DFT results

formula	system	functional	remark	s-like net spin within the atom's PAW radius [electrons]	l = 1 projected spin population in the atom's PAW augmentation sphere [electrons]	d-orbital spin population in the atom's PAW sphere [electrons]
amorphous InGaZnO4 of low density (5.53 g/cm³)	In atom (neighbours O at 2.07, 2.10, 2.15, 2.16, 2.23 and 2.53 Å; nearest metal Ga at 2.96 Å; 4.64 Å from the defect) at an O vacancy (charge +1; the missing O was bonded to 2 In and 1 Ga; nearest metals In at 1.9 Å, In at 2.2 Å, Ga at 2.9 Å, Ga at 3.2 Å and Zn at 3.2 Å)	r2SCAN	a learned potential made the glass; this form is never the stable one in HSE06	0.002	0.001	0.001